Calculated properties

r2SCAN+D3(BJ) gives MoW3S4O4 (space group Pm) a unit-cell parameter a of 5.095 Å, a lattice constant b of 2.985 Å, a cell length c of 11.55 Å, a crystal density of 7.935 g/cm^3, a nearest-neighbor distance averaged over all atoms of 2.138 Å and a lattice angle β of the conventional cell of 90.04 degrees.

DFT (PBEsol) gives YIn2GaN4 (space group P-42m) an E_f of -0.45 eV per atom.

TASK gives 2H-CrS2 (space group P63/mmc) a calculated band gap Eg of 0.83 eV.

PBEsol+D3(BJ) gives Mg3PBr3 (space group Pm) a calculated minimum direct band gap of 1.887 eV.